crystal, system, functional, remark, result
amorphous SiO2 with 4.1 OH per nm², "etch step (*O)2SiF2 + CH3F(g) → (*O)SiF3 + *OCH3 (CH3F breaking the Si-O back bond; once the site has reacted with 1 HF), at the Si that starts bonded to F at 1.57, F at 1.58, O at 1.60 and O at 1.61 Å, whose 1.61 Å bond breaks, 1.45 nm² cell", r²SCAN+rVV10, "this method missed its lab check on barriers; one patch of a glass that a learned potential made; one site of one small amorphous model; the surface is metastable, as it has a lower form", energy barrier from the adsorbed reactants to the transition state 2.30 eV; saddle-point energy relative to the separated-reactant asymptote 1.89 eV; reverse activation barrier 2.38 eV; effective barrier (largest energy rise from an earlier to a later state along the pathway) 2.30 eV
clean Si(111)-2×2 with adatoms, "reaction Si2H6(g) → Si2H5* + H* (dissociative adsorption; Si2H5 goes to the Si rest atom and H to the Si adatom) at an adatom and the nearest rest atom (bare Si and bare Si), 1.54 nm² cell", rev-vdW-DF2//r²SCAN+rVV10, r2SCAN+rVV10 missed its lab check on barriers; a lower path may exist, "activation barrier from the adsorbed state 0.62 eV; ΔETS with reactants at infinite separation as reference 0.24 eV; barrier for the reverse reaction 2.14 eV; overall reaction barrier, maximum energy rise from any state to a subsequent state 0.62 eV"